DFT results

Within Hartree-Fock, Cu$_4$ZnCdGe$_2$Se$_8$ (Amm2) (remark: doubtful: it includes the strain energy of another functional's geometry) is found to have a mixing enthalpy with respect to Fmm2 Cu$_2$ZnGeSe$_4$ and Fmm2 Cu$_2$CdGeSe$_4$ of 5.057 meV atom⁻¹.